Simulation summary

Ca₂PdH₄ [I4/mmm]; PBEsol; E_f: -0.60 eV per atom